Calculated properties

Task: estimate the ωB97M-V/SMD//B3LYP-D4 with no outer waters result for aqueous [Pd(C2H7NO)(H2O)2]²⁺ (square planar, singlet, ligand bound by 1 alcohol OH and 1 amine N, protonated at coordinated alcohol O; ligand, in any protonation state: ethanolamine).
Answer: HOMO energy -10.650 eV, LUMO energy (may be a diffuse state) -0.719 eV, continuum solvation energy -891.0 kJ/mol and dipole moment (about the center of mass) 4.00 D

Q: What does LAK on r2SCAN geometries give for an In atom (bonded to 4 O; to 5 O without the defect; 2.85 Å from the defect) at interstitial H (charge -1; as H on metal; nearest metals In at 1.8 Å, Zn at 2.0 Å, In at 2.8 Å, Ga at 2.9 Å and Zn at 3.2 Å) in amorphous phase of In-Ga-Zn-O with 1:3:2 cation stoichiometry (remark: such values missed their lab check, which had only other elements; a learned potential made the glass; usually not the lowest form at this charge)?
A: The quadrupole coupling C_Q of ¹¹⁵In is 272 MHz.

Q: What does RPBE-D3//r2SCAN+rVV10 give for Al(NMe2)3 adsorbed on Si(100)-(2×1), with one OH and one H on each dimer, and every OH on the same side of the row (coverage 0.85 per nm², reacted: AlC6H19N3 (with H from the surface, on O)) (remark: not checked against measurements; counts from the monomer, though the vapour can be largely dimers; other products may be lower)?
A: The reactive adsorption energy from the gas (negative if exothermic) is -2.76 eV.

Task: estimate the B2GP-PLYP-D3(BJ)//ωB97X-D3(BJ) result for the gas-phase ion-pair formation e⁻ + WF4Cl → WF4⁺ + Cl⁻ + e⁻ (remark: not checked against measurements).
Answer: thermochemical threshold energy at 0 K 8.71 eV

Q: What does scalar-relativistic r2SCAN give for the P–Sb pair (neutral atoms, isolated) (sign convention: + for a positive Sb end, state: lowest found)?
A: The dipole moment (1.3 Å apart) is 0.83 D, the dipole moment (1.4 Å apart) is 0.72 D, the dipole moment (1.5 Å apart) is 0.74 D, the dipole moment (1.6 Å apart) is 0.83 D, the dipole moment (1.8 Å apart) is 1.07 D and the dipole moment (2 Å apart) is 1.28 D.

Q: What does optB86b-vdW on r2SCAN geometries give for molybdenum diffusion via vacancies in AlRu in Pm-3m, #221 (Al sublattice, paired with V_Al, rich limits at the elemental references or the onset of spontaneous vacancy formation, other compounds not considered) (remark: the same calculation in r2SCAN missed its lab check; the vacancy wasn't relaxed in its final electronic state; diffusion in real samples may be far faster)?
A: The activation energy of diffusion with equilibrium vacancies (Ru-rich) is 6.30 eV and the activation energy of diffusion with equilibrium vacancies (Al-rich) is 7.56 eV.

Task: estimate the PBE0-D3(BJ)/SMD//B3LYP-D4 result for the aqueous oxidation of the Ge-Si bond of Ge(SiH3)F2-SiH3 (a cluster model of SiGe) by HO2⁻ (3 further explicit waters, etchant at 1 mol/L, multistep oxidation) (remark: this method missed its lab check; the change with temperature is unreliable; ωB97M-V's barriers for Ge and SiGe are far above those from measured etch rates).
Answer: log10 of the Eyring rate per bond in s⁻¹ (80 °C, 1 mol/L of etchant) 4.1

Task: estimate the r2SCAN-D4//ωB97X-D3(BJ) result for the gas-phase dissociative electron attachment e⁻ + WF5(SMe) → WF4(SMe)⁻ + F (remark: not checked against measurements; a ground state's spin is unsure).
Answer: thermochemical threshold energy at 0 K 2.97 eV